At the PET-OMat-S (machine-learned potential) level, tungsten molybdenum nitride (WMo$_{2}$N$_{3}$) (space group P$\bar{6}$m2, no. 187) shows a ΔE$_{f}$ of -0.4 eV/atom.
At the PBEsol level, ReNiBi intermetallic (space group F$\bar{4}$3m, no. 216) shows a ΔE$_{f}$ of 1.0 eV/atom.